We ran ωB97M-V//r2SCAN+rVV10 on the reaction F* + Hf(NMe2)4 → NMe2* + HfF(NMe2)3 (Hf(NMe2)4 = tetrakis(dimethylamido)hafnium) on amorphous HfO2 with 6.7 F per nm² (1.19 nm² cell) (remark: not checked against measurements; one patch of a glass that a learned potential made; the slab has a lower form) and found that its final-state energy with products adsorbed, relative to reactants at infinite separation is -2.61 eV, its overall energy change of reaction from isolated reactants to isolated products is -0.23 eV and its energy required to desorb the gaseous product is 2.38 eV.
When the reaction [C8H18O3P]* + MoCl5 → Cl* + [C8H18O3P]MoCl4* at a full inhibitor layer of octylphosphonic acid (bound by OctPO3H2 → PC8H18O3* + ½ H2; 5.4 per nm²), less one molecule per cell, on W(110) (clean surface) (1.48 nm² periodic slab model) is calculated with r2SCAN+rVV10 (remark: not checked against measurements; the reference layer relaxed to a lower form), the final-state energy with products adsorbed, relative to reactants at infinite separation is -2.52 eV.
When the reaction O-H* + Zr(NMe2)4 → O-Zr(NMe2)3* + HNMe2 (with further changes of bonds; Zr(NMe2)4 = tetrakis(dimethylamido)zirconium) on TiN(111) with a full monolayer of O at the next-layer N lattice sites and 1/3 ML H bonded to O (0.93 nm² periodic slab model) is calculated with optB88-vdW//r2SCAN+rVV10 (remark: not checked against measurements; other bonds change too; the gaseous product is hardly bound there), the final-state energy with products adsorbed, relative to reactants at infinite separation is -3.37 eV.
We ran HSE06-D3(BJ)//r2SCAN+rVV10 on the reaction O-H* + SiH2I2 → O-SiH2I* + HI at a full inhibitor layer of (dimethylamino)trimethylsilane (bound by SiMe3(NMe2) + H* → SiC3H9* + C2H7N; 2.8 per nm²), less one molecule per cell, on a-SiO<sub>2</sub> with a surface OH coverage of 4.1 per nm² (1.45 nm² periodic slab model) (remark: not checked against measurements; one patch of a glass that a learned potential made; the slab has a lower form) and found that its final-state energy with products adsorbed, relative to reactants at infinite separation is -0.53 eV and its overall energy change of reaction from isolated reactants to isolated products is -0.29 eV.
We ran r2SCAN+rVV10 on the reaction SiMe2Cl2 → SiMe2Cl* + Cl* (with one of the surface's OH pulled off it and onto the Si in the product's settled form, so that the unit has no bond to the surface; SiMe2Cl2 = dichlorodimethylsilane) on a-Al<sub>2</sub>O<sub>3</sub> with a surface OH coverage of 7.2 per nm² (1.11 nm² periodic slab model) (remark: not checked against measurements; a product has no bond to the surface, and might desorb; one patch of a glass that a learned potential made; the slab has a lower form) and found that its energy of the adsorbed products relative to the separated reactants, with surface annealing is -1.40 eV.
We ran RPBE//r2SCAN+rVV10 on the reaction HfCp(NMe2)3 → Hf(NMe2)3* + C5H5* (with further changes of bonds; HfCp(NMe2)3 = (cyclopentadienyl)tris(dimethylamido)hafnium) on bare NiSi(010) slab cut from the Pnma cell with b as its shortest edge (1.13 nm² periodic slab model) (remark: not checked against measurements; other bonds change too; the slab has a lower form) and found that its final-state energy with products adsorbed, relative to reactants at infinite separation is 0.52 eV.
When the reaction Ir(MeCp)(chd) → C12H14Ir* + H* (by C-H scission; Ir(MeCp)(chd) = (1,3-cyclohexadiene)(methylcyclopentadienyl)iridium) on bare Ru(0001) (1.01 nm² cell) is calculated with r2SCAN+rVV10 (remark: not checked against measurements), the energy of the adsorbed products relative to the separated reactants, with surface annealing is -3.92 eV.
When the reaction MoCl5 → MoCl5* (between the inhibitors) at a full inhibitor layer of hexanethiol (bound by HexSH → C6H13S* + ½ H2; 5.9 per nm²), less one molecule per cell, on Mo(110) (clean surface) (1.54 nm² periodic slab model) is calculated with r2SCAN+rVV10 (remark: not checked against measurements; the inhibitors move aside, over an unknown barrier; the reference layer relaxed to a lower form), the final-state energy with products adsorbed, relative to reactants at infinite separation is -4.03 eV.
When the reaction Mo(C6H6)* + H2 → Mo(H2)* + C6H6 (with the co-reactant's H-H bond parted) on hydroxylated monoclinic ZrO2(-111), with 4.5 bridging OH per nm², carrying the product of Mo(C6H6)2 → Mo(C6H6)* + C6H6 (1.33 nm² periodic slab model) is calculated with HSE06-D3(BJ)//r2SCAN+rVV10 (remark: not checked against measurements; the precursor's own reaction is doubtful), the overall energy change of reaction from isolated reactants to isolated products is 2.27 eV and the ΔE<sub>rxn</sub> (separated reactants → separated products, surface annealed) is 1.82 eV.
We ran HSE06-D3(BJ)//r2SCAN+rVV10 on the reaction Ru(tmm)(CO)3 → Ru(tmm)(CO)2* + CO (Ru(tmm)(CO)3 = tricarbonyl(trimethylenemethane)ruthenium) on (OH + H)/Si(100)-(2×1) (1 OH and 1 H per dimer, all OH on the same side of the row) (1.18 nm² periodic slab model) (remark: not checked against measurements) and found that its final-state energy with products adsorbed, relative to reactants at infinite separation is 0.67 eV, its overall energy change of reaction from isolated reactants to isolated products is 0.93 eV and its energy required to desorb the gaseous product is 0.26 eV.
When the reaction Ru(acac)2(CO)2 → C12H13O6Ru* + H* (by C-H scission; Ru(acac)2(CO)2 = bis(acetylacetonato)dicarbonylruthenium) on Cu(111) (clean surface) (1.48 nm² periodic slab model) is calculated with rev-vdW-DF2//r2SCAN+rVV10 (remark: not checked against measurements), the energy of the adsorbed products relative to the separated reactants, with surface annealing is -0.30 eV.
When the reaction O-H* + Hf(NMe2)4 → O-Hf(NMe2)3* + HNMe2 (Hf(NMe2)4 = tetrakis(dimethylamido)hafnium) at a full inhibitor layer of bis(dimethylamino)dimethylsilane (bound by SiMe2(NMe2)2 + H* → SiC4H12N* + C2H7N; 2.0 per nm²) on a-MoO<sub>3</sub> surface (4.1 OH nm⁻²) representing the native oxide of molybdenum (1.46 nm² periodic slab model) is calculated with HSE06-D3(BJ)//r2SCAN+rVV10 (remark: not checked against measurements; one patch of a glass that a learned potential made), the final-state energy with products adsorbed, relative to reactants at infinite separation is -1.68 eV and the overall energy change of reaction from isolated reactants to isolated products is -0.82 eV.